DFT results

Crystal	Case	Functional	Remark	E_seg at the most stable site vs. the same site type in bulk TiSi2 (negative if bound) [eV]
Ag occupying Si sites at the (011) twin plane in C54 TiSi2	0.88 solute atoms per square nanometre, a-axis shortest, c-axis longest	RPBE	not checked against measurements	-0.33